First-principles data

Q: What does HSE06 hybrid DFT give for a F–H defect pair (F_O–H_i) in α-quartz silica (space group P3221, trigonal) (spin-1/2 center with charge +1 and roughly C1 symmetry) (remark: this charge is never the stable one)?
A: The net spin on all the F atoms is 0.00 electrons, the net spin on all the H atoms is 0.76 electrons, the net spin on all the O atoms is 0.23 electrons and the net spin on all the Si atoms is 0.02 electrons.

Task: estimate the r2SCAN+rVV10//rev-vdW-DF2 result for CH3C(CH)(CH3)NH2* on Cu(111) (remark: the same calculation in rev-vdW-DF2 missed its lab check).
Answer: formation energy (against CH4(g), NH3(g) and H2(g)) 3.66 eV

Task: estimate the DFT (PBEsol) result for the twin boundary on (31-44) in WC-type MoP (remark: not checked against measurements).
Answer: work of separation 3.10 J/m²

Task: estimate the CCSD(T)//ωB97X-D3(BJ) result for the gas-phase dissociation Nb(NMe2) → Nb + NMe2 (remark: not checked against measurements).
Answer: bond dissociation energy at 0 K 3.57 eV

Q: What does HSE06 on r2SCAN geometries give for an H atom (of a hydroxyl; nearest O at 0.971 and 1.99 Å; its O has Zn at 1.93 Å (which has 4 O), Zn at 2.02 Å (5 O), Zn at 2.38 Å (5 O)) at interstitial H (charge -1; as a hydroxyl; nearest metals Zn at 2.4 Å, Zn at 2.4 Å, Ga at 2.5 Å, Zn at 2.6 Å and Ga at 2.8 Å) in amorphous indium gallium zinc oxide with an atomic ratio of In:Ga:Zn = 4:2:3 (remark: such values missed their lab check, which had only other elements; a learned potential made the glass; it may ionize in a larger cell; metals trap two of the electrons, and in HSE06 such forms are almost never as stable as charge +1)?
A: The quadrupole coupling C_Q of ²H is 0.273 MHz and the field-gradient asymmetry η is 0.07.

Q: What does transition-state theory on rev-vdW-DF2//r2SCAN+rVV10 give for AsH3 adsorbed on buckled-dimer p(2×2) phase of the clean (100) face of silicon (A = 1.18 nm², P = 10 Pa) (remark: this method missed its lab check on desorption)?
A: The log10 of the equilibrium fractional coverage by the intact molecule, ignoring reactions (250 °C) is -4.1.

Q: What does r2SCAN meta-GGA give for Hf3P2 (space group Pnma, orthorhombic) (r2SCAN-optimized geometry with lattice parameters b < c < a)?
A: The product ρλ of resistivity and mean free path (constant mean free path, along a) is 28.4 ×10⁻¹⁶ Ω m², the product ρλ of resistivity and mean free path (constant mean free path, along b) is 32.1 ×10⁻¹⁶ Ω m², the product ρλ of resistivity and mean free path (constant mean free path, along c) is 26.5 ×10⁻¹⁶ Ω m² and the product ρλ of resistivity and mean free path (constant mean free path, from the conductivity's mean over directions) is 28.8 ×10⁻¹⁶ Ω m².

Task: estimate the HISS + one-dimensional multiphonon theory with HSE06 coupling result for a Sc–vacancy defect pair (Sc_Ga–Vac_N) in gallium nitride (spin-polarized, total moment 1 μB at charge state +2 and 0 μB at charge state +1) (remark: such values missed their lab check badly, and real capture can be far faster).
Answer: direct multiphonon capture cross-section at 300 K (hole capture at charge +1) 8.7e-17 cm²

Task: estimate the ωB97X-D3(BJ) result for gaseous Bi(SiH3)2⁻ (singlet, anion of: bis(silyl)bismuth).
Answer: Hirshfeld charge on the Bi atom -0.42 e and Hirshfeld charge on each silyl ligand -0.29 e

Task: estimate the DFT (PBEsol) result for an interstitial B atom (B_i) in cubic scandium oxide (space group Ia-3, cubic) (at the global minimum of its migration energy profile) (remark: a rival form or path lies close; not checked against measurements).
Answer: lowest principal value of the elastic dipole (positive if it expands the crystal) (charge +3, Fermi level at the valence band top) 9.8 eV, middle principal value of the elastic dipole (positive if it expands the crystal) (charge +3, Fermi level at the valence band top) 13.6 eV and highest principal value of the elastic dipole (positive if it expands the crystal) (charge +3, Fermi level at the valence band top) 15.9 eV

Task: estimate the rev-vdW-DF2 result for an ordered monolayer of the alcohol C18H38O (R-OH → RO* + H*, R = octadecyl, H* on a surface anion) on bare Cu2O(111) surface (remark: this kind of calculation missed its lab check; a non-stoichiometric surface may be more stable; at one density or more, not every molecule is bonded to the surface; at one density or more, protons moved, so the layer isn't quite the equation's product; at one density or more, includes a rearrangement of the surface).
Answer: packing density with the lowest energy per molecule (out of 3.23 and 4.84) 3.23 molecules/nm²

Task: estimate the ωB97M-V/C-PCM//B3LYP-D4 with no outer waters and a literature proton hydration energy result for the aqueous equilibrium [Fe(C6H5O7)(H2O)3] ⇌ [Fe(C6H5O7)(OH)(H2O)2]⁻ + H⁺ (ligand, in any protonation state: citrate) (remark: the same calculation in ωB97M-V/SMD missed its lab check).
Answer: pKa at 25 °C 1.1